Relaxed structures from a DFT study of interstitial H near the interface of amorphous Y2O3 on amorphous SiO2

They can include metastable forms and reference structures, such as a clean host or a free molecule. Learned potentials proposed many of the starting structures, and made any amorphous part.

A periodic cell (HO130Si35Y40, charge +1), relaxed in r2SCAN:
206
Lattice="11 0 0 0 11 0 0 0 24.2653" pbc="T T T"
Y 1.22 0.931 0.016
Si 1.254 5.884 0.161
Y 9.094 6.663 0.414
Y 7.321 9.615 0.446
O 10.809 5.233 0.513
Si 4.287 0.844 0.641
O 10.418 2.262 0.564
O 1.259 7.422 0.713
O 6.972 7.517 0.667
O 8.747 0.233 1.03
O 2.432 5.195 1.049
O 5.694 0.214 1.05
O 5.545 4.547 1.23
Y 5.131 6.654 1.156
O 9.168 8.554 1.435
O 7.965 3.047 1.698
O 3.829 8.352 1.716
O 3.313 1.5 1.799
O 0.816 0.037 1.927
Y 3.767 3.691 2.058
Y 10.112 3.941 2.289
O 8.67 5.814 2.353
Y 7.147 1.054 2.634
O 6.872 9.635 2.624
Y 2.104 7.019 2.805
Y 10.143 9.953 2.763
O 5.565 2.642 3.109
Y 7.648 7.704 3.126
Y 6.95 4.401 3.203
O 5.895 6.418 3.296
Y 1.885 1.005 3.507
O 0.486 2.767 3.594
O 3.338 5.126 3.668
O 0.522 5.653 3.745
O 0.746 8.569 3.748
Y 4.809 9.402 3.666
O 8.897 0.5 3.956
O 8.834 3.825 4.393
O 9.055 8.741 4.442
O 6.052 0.322 4.482
O 3.382 7.86 4.475
O 3.292 10.685 4.553
O 2.946 2.483 4.934
Y 10.408 7.104 4.915
Y 1.703 4.311 5.04
Y 9.959 2.033 5.133
Y 5.101 2.152 5.187
Y 4.608 6.149 5.191
O 6.314 8.371 5.245
O 6.014 4.267 5.383
Y 7.622 10.227 5.381
O 0.649 0.267 5.481
Y 1.952 9.224 5.456
O 9.05 6.314 6.416
Y 7.929 4.436 6.535
O 8.243 2.121 6.576
O 0.502 3 6.565
O 3.011 5.374 6.57
O 0.703 7.678 6.585
Y 2.111 1.43 6.773
O 4.328 1.451 7.199
O 4.18 8.209 7.377
O 6.656 10.469 7.44
Y 6.426 7.931 7.463
O 2.113 10.287 7.701
O 6.6 5.822 7.964
Y 2.366 6.959 7.982
Y 10.81 10.04 8.329
Y 7.649 1.222 8.419
Y 9.983 6.715 8.354
O 8.893 8.888 8.373
Y 4.579 10.344 8.366
O 9.068 4.489 8.599
H 2.287 9.965 8.63
Y 10.916 3.253 8.663
Y 4.301 2.913 8.828
O 0.839 5.328 8.767
O 9.865 1.149 8.932
O 2.121 2.169 8.94
O 0.537 8.194 9.127
O 6.509 2.93 9.295
O 5.875 8.762 9.501
O 4.646 1.086 9.92
Y 7.236 4.942 9.856
O 3.173 9.752 10.159
O 8.601 6.868 10.318
O 2.724 7.016 10.289
O 0.67 10.689 10.299
Y 7.799 9.076 10.37
O 7.735 0.246 10.499
O 3.614 4.165 10.608
Y 2.552 0.82 10.825
Y 1.625 5.219 10.756
O 0.172 3.39 10.958
O 5.491 6.029 11.043
Y 9.885 0.772 11.142
Y 4.521 8.084 11.111
Y 1.242 8.64 11.08
Y 6.154 1.583 11.537
O 10.966 6.554 11.49
O 9.8 9.472 11.616
Si 4.667 4.793 11.712
Si 9.381 6.423 11.684
O 8.751 4.923 11.884
O 8.295 2.331 12.056
O 5.723 3.654 12.074
O 0.857 1.439 12.431
O 6.373 9.103 12.359
Si 0.491 2.99 12.516
O 4.1 0.974 12.558
O 3.026 8.527 12.764
Si 8.717 3.62 12.909
O 3.695 5.463 12.914
O 8.886 7.388 12.915
O 1.656 4.053 12.976
Si 9.53 8.878 13.098
O 10.22 3.339 13.45
O 6.213 0.31 13.835
O 10.988 8.715 13.785
Si 6.857 9.765 13.759
O 8.501 9.914 13.791
Si 2.397 5.222 13.863
Si 4.551 0.534 14.027
O 1.352 6.472 13.975
O 7.812 4.049 14.151
Si 3.43 8.674 14.315
O 4.073 10.114 14.579
O 4.451 7.514 14.848
Si 0.841 7.779 14.821
O 6.572 8.927 15.114
O 4.086 1.594 15.15
O 6.802 6.303 15.15
O 2.126 8.609 15.273
O 2.681 4.806 15.381
Si 7.331 4.819 15.475
Si 5.886 7.546 15.619
O 0.068 4.281 15.961
O 6.101 3.977 16.076
O 10.975 7.495 16.138
Si 1.619 4.184 16.444
O 1.943 2.616 16.46
O 8.572 4.861 16.528
Si 3.323 1.8 16.568
O 9.347 2.34 16.823
Si 9.808 3.887 16.914
O 5.745 7.497 17.249
O 2.849 0.442 17.289
O 6.845 1.707 17.288
Si 5.896 3.043 17.366
O 4.338 2.679 17.461
O 9.079 8.505 17.618
Si 10.573 7.901 17.655
Si 8.37 1.579 17.874
O 1.71 4.97 17.861
O 4.16 9.378 17.965
O 8.93 0.088 18.088
O 6.783 9.72 18.078
Si 5.561 8.697 18.336
O 0.53 8.96 18.422
O 10.325 4.069 18.451
O 10.628 6.575 18.538
Si 8.331 9.649 18.477
Si 3.429 10.677 18.575
O 6.34 3.867 18.691
Si 0.409 5.202 18.835
O 4.462 0.696 19.285
O 8.352 2.299 19.33
O 2.379 10.18 19.696
Si 7.162 3.214 19.929
O 5.589 8.431 19.941
Si 1.105 9.218 19.923
O 8.473 9.281 20.063
O 0.88 5.227 20.366
Si 4.992 1.145 20.738
O 1.413 7.819 20.706
O 6.134 2.287 20.758
O 0.045 10.043 20.839
O 7.764 4.37 20.86
O 3.305 6.011 21.033
Si 1.728 6.303 21.231
O 8.397 6.904 21.317
O 5.658 10.819 21.346
Si 5.45 9.205 21.392
Si 8.287 8.509 21.453
O 3.759 1.772 21.574
O 5.895 6.082 21.62
Si 7.447 5.657 21.779
Si 4.405 5.783 22.199
O 4.153 8.84 22.17
O 6.883 8.863 22.213
Si 10.687 10.027 22.422
O 4.453 4.173 22.553
O 9.406 8.97 22.575
Si 3.675 2.77 22.849
O 1.351 6.089 22.785
O 10.216 0.468 23.035
O 7.799 5.267 23.306
O 0.99 9.753 23.285
O 8.024 1.847 23.35
O 2.256 2.752 23.526
O 4.066 6.621 23.515
Y 2.864 8.708 23.911
O 4.758 2.177 23.996
Y 6.823 3.413 24.1
O 3.299 10.892 24.098
Si 9.274 1.327 24.177

A periodic cell (HO130Si35Y40, charge +1), relaxed in r2SCAN:
206
Lattice="11 0 0 0 11 0 0 0 24.2653" pbc="T T T"
Si 1.226 5.881 0.145
Y 9.079 6.693 0.415
O 10.388 2.277 0.527
O 10.776 5.242 0.498
Y 7.294 9.632 0.456
Si 4.253 0.857 0.611
O 1.233 7.423 0.685
O 6.953 7.537 0.676
O 8.71 0.256 1.016
O 2.396 5.191 1.037
O 5.635 0.212 1.081
Y 5.113 6.659 1.135
O 5.509 4.549 1.212
O 9.147 8.577 1.447
O 3.259 1.55 1.727
O 7.922 3.061 1.676
O 3.808 8.358 1.679
O 0.773 0.064 1.884
Y 3.735 3.716 2.069
Y 10.051 3.944 2.252
O 8.635 5.821 2.34
Y 7.114 1.079 2.629
O 6.862 9.649 2.629
Y 2.07 7.04 2.79
Y 10.125 9.983 2.776
O 5.524 2.662 3.113
Y 7.624 7.71 3.126
Y 6.907 4.413 3.195
O 5.861 6.431 3.279
Y 1.836 1.064 3.451
O 0.433 2.82 3.566
Y 4.779 9.435 3.594
O 3.299 5.161 3.661
O 0.718 8.589 3.716
O 0.498 5.709 3.764
O 8.843 0.505 3.945
O 8.758 3.795 4.365
O 3.364 7.91 4.447
O 3.28 10.746 4.441
O 6.007 0.34 4.462
O 9.015 8.747 4.465
O 2.912 2.513 4.907
Y 10.408 7.167 4.935
Y 1.65 4.326 5.025
Y 9.918 2.033 5.103
Y 5.051 2.158 5.184
Y 4.564 6.198 5.172
O 6.268 8.366 5.243
O 0.6 0.314 5.295
O 5.96 4.296 5.4
Y 1.958 9.325 5.396
Y 7.552 10.237 5.37
O 9.169 6.169 6.393
Y 7.891 4.406 6.524
O 2.884 5.501 6.521
O 8.175 2.095 6.551
O 0.458 2.984 6.557
Y 2.062 1.386 6.74
O 0.571 7.952 6.654
O 4.266 1.455 7.207
O 4.137 8.194 7.428
O 6.554 10.438 7.436
Y 6.378 8.004 7.483
O 2.088 10.318 7.518
O 6.692 5.885 7.987
Y 2.292 7.036 7.979
Y 10.899 9.781 8.079
O 8.835 8.8 8.316
Y 7.573 1.178 8.379
Y 9.889 6.63 8.377
Y 4.293 10.283 8.39
Y 10.88 3.227 8.639
O 9.039 4.449 8.636
O 0.808 5.323 8.749
Y 4.252 2.86 8.849
O 9.824 1.162 8.888
O 2.053 2.045 9.007
O 0.482 8.131 9.211
O 6.462 2.926 9.265
H 1.049 0.485 9.486
O 5.845 8.772 9.554
Y 7.216 4.927 9.863
O 4.634 1.085 9.986
O 0.713 10.809 10.123
O 2.714 7.03 10.307
Y 7.809 9.065 10.336
O 8.598 6.855 10.352
O 3.193 9.775 10.408
O 7.73 0.243 10.493
O 3.577 4.133 10.623
Y 1.596 5.21 10.729
Y 2.709 0.823 11.039
O 0.124 3.362 10.961
O 5.47 5.999 11.036
Y 9.815 0.84 11.055
Y 1.314 8.634 11.092
Y 4.564 8.068 11.187
O 10.984 6.534 11.521
Y 6.181 1.58 11.553
O 9.918 9.552 11.571
Si 4.644 4.77 11.71
Si 9.398 6.435 11.713
O 8.295 2.362 12.011
O 8.751 4.953 11.962
O 5.707 3.639 12.07
O 0.889 1.422 12.423
O 6.429 9.101 12.382
Si 0.484 2.966 12.509
O 4.198 1.004 12.68
O 3.058 8.483 12.838
Si 8.722 3.612 12.925
O 3.687 5.455 12.911
O 8.942 7.473 12.895
O 1.635 4.051 12.959
Si 9.627 8.946 13.052
O 10.215 3.28 13.462
O 0.09 8.753 13.731
Si 6.946 9.747 13.776
O 8.584 9.956 13.759
O 6.299 0.283 13.907
Si 2.385 5.211 13.853
O 1.349 6.462 13.994
Si 4.657 0.515 14.135
O 7.792 3.964 14.172
Si 3.481 8.651 14.378
O 4.124 10.096 14.632
Si 0.872 7.795 14.814
O 4.522 7.505 14.889
O 6.853 6.268 15.146
O 6.682 8.887 15.121
O 4.202 1.571 15.26
O 2.171 8.572 15.328
O 2.699 4.775 15.358
Si 7.345 4.776 15.488
Si 5.967 7.524 15.637
O 0.101 4.235 15.945
O 6.1 3.976 16.117
O 10.938 7.553 16.093
Si 1.651 4.159 16.436
O 1.998 2.597 16.475
O 8.604 4.818 16.516
Si 3.374 1.788 16.64
O 9.377 2.304 16.823
Si 9.841 3.848 16.902
O 2.873 0.423 17.325
O 6.869 1.713 17.32
O 5.823 7.477 17.265
Si 5.919 3.047 17.415
O 4.362 2.675 17.557
Si 10.563 7.904 17.632
O 9.062 8.489 17.632
O 1.736 4.964 17.841
Si 8.397 1.57 17.891
O 4.158 9.313 17.952
O 8.943 0.074 18.103
O 6.779 9.733 18.078
Si 5.58 8.68 18.339
O 10.36 4.045 18.434
O 0.52 8.954 18.412
O 10.645 6.556 18.477
Si 8.325 9.643 18.486
Si 3.448 10.617 18.587
O 6.391 3.881 18.721
Si 0.43 5.193 18.808
O 4.521 0.595 19.292
O 8.403 2.302 19.34
O 2.385 10.142 19.7
O 5.604 8.435 19.946
Si 1.091 9.205 19.916
Si 7.202 3.196 19.951
O 8.456 9.281 20.072
O 0.878 5.222 20.343
Si 5.019 1.109 20.735
O 6.17 2.238 20.733
O 1.386 7.808 20.702
O 0.03 10.042 20.82
O 7.775 4.337 20.915
O 3.295 6.009 21.014
Si 1.718 6.293 21.22
O 8.395 6.888 21.292
Si 5.454 9.189 21.406
O 5.666 10.805 21.41
O 3.769 1.772 21.512
Si 8.283 8.49 21.453
O 5.89 6.077 21.591
Si 7.44 5.656 21.782
Si 4.401 5.775 22.174
O 4.143 8.816 22.156
O 6.883 8.831 22.225
Si 10.669 10.025 22.405
O 4.463 4.162 22.515
O 9.409 8.946 22.567
Si 3.674 2.76 22.796
O 1.336 6.07 22.769
O 10.179 0.46 23.015
O 7.995 1.86 23.326
O 7.77 5.302 23.32
O 0.978 9.765 23.26
O 2.244 2.748 23.445
O 4.055 6.603 23.494
O 4.755 2.155 23.938
Y 2.841 8.708 23.888
Y 6.793 3.427 24.077
O 3.276 10.891 24.07
Y 1.2 0.947 24.243
Si 9.244 1.334 24.152

A periodic cell (HO130Si35Y40, charge +1), relaxed in r2SCAN:
206
Lattice="11 0 0 0 11 0 0 0 24.2653" pbc="T T T"
Si 1.253 5.891 0.16
Y 9.101 6.676 0.396
O 10.407 2.275 0.517
O 10.808 5.236 0.499
Y 7.327 9.618 0.453
Si 4.28 0.84 0.619
O 1.254 7.43 0.707
O 6.981 7.524 0.661
O 8.746 0.241 1.014
O 2.429 5.204 1.045
O 5.655 0.184 1.098
Y 5.142 6.651 1.141
O 5.533 4.54 1.211
O 9.184 8.553 1.443
O 3.285 1.538 1.729
O 7.95 3.04 1.674
O 3.844 8.357 1.677
O 0.795 0.065 1.878
Y 3.754 3.707 2.06
Y 10.068 3.924 2.229
O 8.649 5.787 2.308
Y 7.155 1.063 2.63
O 6.916 9.631 2.628
Y 2.108 7.054 2.8
Y 10.162 9.967 2.769
O 5.55 2.643 3.095
Y 7.678 7.686 3.121
Y 6.931 4.393 3.195
O 5.905 6.422 3.285
Y 1.865 1.054 3.451
O 0.467 2.828 3.549
Y 4.835 9.43 3.582
O 3.337 5.161 3.656
O 0.778 8.618 3.74
O 0.535 5.741 3.784
O 8.89 0.495 3.953
O 8.775 3.778 4.376
O 3.423 7.908 4.444
O 3.348 10.757 4.425
O 6.074 0.334 4.474
O 9.062 8.732 4.458
O 2.931 2.518 4.885
Y 1.678 4.334 5.012
Y 10.478 7.197 4.978
Y 9.97 2.035 5.101
Y 5.059 2.135 5.158
Y 4.598 6.176 5.17
O 6.318 8.367 5.245
O 0.657 0.335 5.303
O 6.001 4.264 5.404
Y 2.047 9.336 5.416
Y 7.613 10.217 5.378
O 9.228 6.173 6.415
O 0.481 3.026 6.545
Y 7.946 4.409 6.528
O 2.929 5.473 6.531
Y 2.09 1.429 6.743
O 8.334 2.107 6.658
O 0.663 7.975 6.675
O 4.298 1.484 7.188
O 4.145 8.204 7.385
O 6.601 10.461 7.446
Y 6.355 8.002 7.47
O 2.157 10.36 7.52
O 6.694 5.888 7.969
Y 2.337 7.014 7.998
Y 0.037 9.755 8.138
O 8.902 8.829 8.339
Y 7.581 1.175 8.407
Y 9.896 6.657 8.418
Y 4.31 10.308 8.394
Y 10.966 3.347 8.642
O 9.06 4.483 8.664
Y 4.263 2.911 8.819
O 0.845 5.367 8.781
O 2.082 2.2 8.935
O 9.972 1.212 8.984
O 0.525 8.08 9.233
H 10.823 0.79 9.333
O 6.486 2.912 9.281
O 5.827 8.785 9.532
O 4.584 1.102 9.93
Y 7.209 4.938 9.863
O 0.581 10.749 10.214
O 2.742 7.05 10.31
Y 7.799 9.06 10.305
O 8.568 6.867 10.379
O 3.153 9.787 10.362
O 7.759 0.245 10.49
O 3.597 4.176 10.615
Y 2.508 0.853 10.827
Y 1.626 5.267 10.791
O 0.206 3.442 10.963
O 5.485 6.026 11.065
Y 1.272 8.684 11.119
Y 4.534 8.101 11.177
Y 9.791 0.685 11.34
Y 6.102 1.575 11.527
O 10.938 6.528 11.553
Si 4.655 4.789 11.719
Si 9.354 6.402 11.737
O 9.807 9.428 11.651
O 8.705 4.902 11.904
O 8.266 2.291 12.109
O 5.713 3.642 12.064
O 0.783 1.437 12.435
O 6.396 9.105 12.362
Si 0.473 3.009 12.512
O 4.075 0.995 12.579
O 2.998 8.468 12.825
Si 8.685 3.605 12.931
O 3.691 5.449 12.933
O 1.661 4.024 13.012
O 8.87 7.357 12.984
Si 9.523 8.84 13.138
O 10.2 3.351 13.447
O 6.196 0.305 13.836
O 10.983 8.699 13.825
Si 6.86 9.77 13.762
O 8.511 9.934 13.785
Si 2.399 5.199 13.89
Si 4.534 0.532 14.039
O 1.348 6.444 14.01
O 7.786 4.021 14.177
Si 3.419 8.655 14.362
O 4.053 10.108 14.583
O 4.46 7.513 14.887
Si 0.839 7.752 14.853
O 6.587 8.925 15.115
O 4.084 1.588 15.172
O 6.816 6.303 15.15
O 2.119 8.582 15.326
O 2.698 4.788 15.406
Si 7.325 4.816 15.494
Si 5.907 7.544 15.632
O 0.078 4.273 15.964
O 6.085 3.996 16.104
O 10.96 7.456 16.158
O 1.945 2.611 16.499
Si 1.625 4.179 16.465
O 8.577 4.852 16.534
Si 3.325 1.793 16.592
O 9.357 2.333 16.812
Si 9.816 3.879 16.913
O 2.853 0.427 17.299
O 6.854 1.714 17.283
O 5.784 7.488 17.261
Si 5.897 3.044 17.383
O 4.343 2.666 17.488
O 9.075 8.5 17.626
Si 10.563 7.882 17.671
Si 8.379 1.577 17.866
O 1.703 4.981 17.874
O 4.163 9.349 17.951
O 8.936 0.084 18.077
O 6.784 9.73 18.075
Si 5.574 8.693 18.337
O 0.536 8.94 18.417
O 10.329 4.056 18.451
Si 8.331 9.651 18.478
O 10.605 6.565 18.568
Si 3.44 10.649 18.573
O 6.348 3.863 18.706
Si 0.401 5.195 18.85
O 4.496 0.648 19.277
O 8.37 2.296 19.321
O 2.389 10.159 19.694
Si 7.179 3.2 19.934
O 5.602 8.432 19.939
Si 1.113 9.199 19.918
O 8.468 9.291 20.065
O 0.873 5.211 20.379
Si 5.007 1.125 20.729
O 6.159 2.256 20.748
O 1.425 7.801 20.696
O 0.045 10.024 20.824
O 7.777 4.354 20.868
O 3.308 5.978 21.026
Si 1.735 6.288 21.231
O 8.403 6.899 21.293
Si 8.288 8.502 21.448
Si 5.453 9.193 21.395
O 5.656 10.809 21.374
O 3.764 1.777 21.528
O 5.903 6.08 21.589
Si 7.454 5.655 21.766
O 4.147 8.816 22.149
Si 4.421 5.768 22.184
O 6.886 8.847 22.214
Si 10.686 10.019 22.408
O 4.499 4.158 22.539
O 9.41 8.955 22.57
Si 3.701 2.759 22.818
O 1.36 6.099 22.786
O 10.206 0.461 23.007
O 8.009 1.839 23.328
O 7.796 5.279 23.297
O 0.993 9.754 23.265
O 2.279 2.762 23.486
O 4.082 6.605 23.499
O 4.789 2.135 23.943
Y 2.862 8.702 23.891
Si 9.266 1.323 24.147
Y 6.815 3.417 24.075
O 3.299 10.884 24.07
Y 1.226 0.944 24.241

A periodic cell (HO130Si35Y40, charge +1), relaxed in r2SCAN:
206
Lattice="11 0 0 0 11 0 0 0 24.2653" pbc="T T T"
Si 1.247 5.879 0.154
O 10.415 2.254 0.499
O 10.792 5.229 0.486
Y 9.063 6.651 0.462
Y 7.304 9.598 0.456
Si 4.296 0.855 0.605
O 1.255 7.416 0.704
O 6.97 7.493 0.67
O 5.7 0.24 1.044
O 8.746 0.218 0.971
O 2.397 5.163 1.048
O 5.532 4.539 1.248
Y 5.134 6.65 1.192
O 9.156 8.537 1.464
O 3.307 1.542 1.728
O 7.98 3.049 1.735
O 3.829 8.352 1.71
O 0.823 0.055 1.859
Y 3.753 3.713 2.087
Y 10.098 3.882 2.152
O 8.666 5.76 2.408
Y 7.158 1.051 2.635
O 6.848 9.614 2.595
Y 10.171 9.965 2.737
Y 2.094 7.07 2.813
O 5.553 2.642 3.109
Y 7.648 7.712 3.187
Y 6.942 4.381 3.285
O 5.903 6.399 3.333
Y 1.872 1.054 3.443
O 0.427 2.818 3.54
O 3.304 5.185 3.661
O 0.76 8.619 3.738
Y 4.863 9.442 3.701
O 0.511 5.745 3.794
O 8.925 0.499 3.866
O 6.146 0.356 4.516
O 3.39 7.93 4.48
O 9.068 8.781 4.458
O 3.365 10.8 4.505
O 8.589 3.637 4.684
O 2.902 2.541 4.86
Y 1.644 4.346 5.014
Y 10.44 7.204 4.976
Y 9.974 1.972 5.107
Y 5.014 2.113 5.145
Y 4.551 6.177 5.189
O 6.334 8.391 5.234
O 0.686 0.343 5.268
Y 1.985 9.355 5.428
O 5.896 4.28 5.462
Y 7.742 10.313 5.466
O 9.102 6.252 6.4
O 2.877 5.481 6.545
O 0.463 3.013 6.556
O 8.624 1.094 6.737
Y 2.091 1.441 6.74
Y 7.787 4.523 6.682
O 0.613 7.959 6.685
O 4.282 1.497 7.191
O 4.104 8.213 7.413
O 6.342 10.399 7.4
Y 6.338 8.079 7.456
O 2.104 10.38 7.532
H 9.515 1.199 7.92
Y 2.286 7.049 7.998
O 6.743 6.03 8.056
Y 0.014 9.933 8.257
Y 7.202 1.075 8.394
Y 9.877 6.751 8.375
O 8.852 8.908 8.36
Y 4.245 10.282 8.376
O 6.561 3.2 8.551
O 9.104 4.509 8.638
Y 0.014 3.377 8.653
O 10.008 1.204 8.831
Y 4.32 2.978 8.782
O 0.835 5.414 8.796
O 2.156 2.208 8.955
O 0.488 8.156 9.26
O 5.844 8.826 9.562
O 4.889 1.189 9.882
Y 7.236 4.94 9.864
O 2.735 7.101 10.332
Y 7.814 9.07 10.336
O 0.69 10.734 10.303
O 7.758 0.296 10.408
O 8.593 6.877 10.363
O 3.228 9.863 10.391
O 3.567 4.239 10.564
Y 2.551 0.9 10.829
Y 1.605 5.325 10.793
O 0.176 3.439 10.956
Y 9.913 0.785 11.076
O 5.503 6.074 11.058
Y 1.282 8.724 11.149
Y 4.552 8.144 11.175
Si 4.688 4.793 11.624
O 10.947 6.571 11.595
Y 6.188 1.437 11.676
O 5.81 3.619 11.664
Si 9.362 6.441 11.735
O 9.772 9.548 11.668
O 8.724 4.937 11.916
O 8.312 2.311 12.048
O 0.845 1.47 12.411
O 6.415 9.21 12.39
Si 0.487 3.026 12.507
O 4.129 0.994 12.615
O 3.042 8.483 12.84
Si 8.71 3.611 12.904
O 8.85 7.43 12.941
O 1.675 4.059 12.97
O 3.816 5.327 12.964
Si 9.534 8.902 13.135
O 10.216 3.367 13.45
O 0.017 8.673 13.768
Si 6.888 9.777 13.832
O 6.22 0.322 13.936
Si 2.474 5.171 13.879
O 8.53 9.921 13.896
O 1.454 6.446 14.002
Si 4.544 0.528 14.095
O 7.737 3.981 14.12
Si 3.437 8.654 14.384
O 4.08 10.101 14.627
Si 0.87 7.745 14.822
O 4.449 7.489 14.92
O 6.802 6.264 15.144
O 6.574 8.891 15.144
O 4.063 1.598 15.196
O 2.119 8.605 15.324
O 2.731 4.722 15.39
Si 7.324 4.774 15.463
Si 5.903 7.504 15.653
O 0.102 4.245 15.94
O 6.098 3.948 16.094
O 10.976 7.443 16.12
Si 1.642 4.167 16.463
O 8.599 4.811 16.47
Si 3.331 1.784 16.636
O 1.951 2.6 16.572
O 9.381 2.305 16.817
Si 9.838 3.854 16.889
O 2.871 0.401 17.312
O 6.878 1.694 17.306
O 5.8 7.444 17.282
Si 5.921 3.022 17.396
O 4.368 2.644 17.52
Si 10.585 7.88 17.636
O 9.101 8.505 17.587
O 1.713 5.011 17.845
Si 8.405 1.564 17.887
O 4.182 9.315 17.943
O 8.949 0.071 18.11
O 6.802 9.696 18.071
Si 5.59 8.663 18.346
O 10.347 4.061 18.424
O 0.563 8.93 18.391
O 10.609 6.568 18.543
Si 8.35 9.626 18.474
Si 3.463 10.612 18.578
O 6.383 3.863 18.701
Si 0.412 5.205 18.829
O 4.526 0.604 19.279
O 8.405 2.305 19.33
O 2.413 10.125 19.698
Si 7.199 3.195 19.939
Si 1.119 9.185 19.902
O 5.609 8.425 19.951
O 8.49 9.23 20.05
O 0.892 5.207 20.355
Si 5.023 1.107 20.727
O 6.177 2.232 20.725
O 1.407 7.791 20.692
O 0.055 10.025 20.797
O 7.769 4.346 20.891
O 3.316 6.01 21.041
Si 1.735 6.283 21.23
O 8.418 6.869 21.331
Si 5.474 9.18 21.412
O 5.663 10.798 21.396
O 3.778 1.776 21.506
Si 8.313 8.474 21.453
O 5.908 6.09 21.631
Si 7.452 5.638 21.803
Si 4.418 5.781 22.208
O 4.182 8.791 22.185
O 6.915 8.841 22.215
Si 10.704 10.011 22.384
O 4.481 4.164 22.522
O 9.443 8.942 22.555
Si 3.692 2.763 22.793
O 1.352 6.075 22.78
O 10.216 0.455 22.976
O 1.014 9.754 23.241
O 8.027 1.875 23.323
O 7.79 5.248 23.331
O 2.26 2.744 23.441
O 4.07 6.589 23.54
O 4.775 2.158 23.927
Y 2.876 8.697 23.917
Si 9.274 1.304 24.117
Y 6.807 3.405 24.128
O 3.318 10.883 24.07
Y 1.242 0.927 24.216
